First-principles data

r2SCAN gives YZrAs2 in R-3m a R at λ = 450 nm of 38 %, a R at λ = 550 nm of 35 %, a R at λ = 633 nm of 33 % and a R at λ = 650 nm of 33 %. r2SCAN predicts that B4 Ni1 Y1 in Pbam has a R at λ = 450 nm of 38 %, a R at λ = 550 nm of 36 %, a R at λ = 633 nm of 42 % and a R at λ = 650 nm of 42 %.